Cu3Pt3Ti2 (R32); PET-OMat-S (machine-learned potential); B_0 162 GPa
Co6Fe2Mn3Ge (Imm2); r2SCAN; net magnetic moment μ 1.92 μB per atom
Ag2TeI4(100) surface (I4/m), 8.0 Å thin film; HSE06; theoretical lowest direct band-gap energy E_dir 2.226 eV
Hg2Cd2MgS5 (I-4m2); r²SCAN+D4; electron effective mass m* 0.14 m_e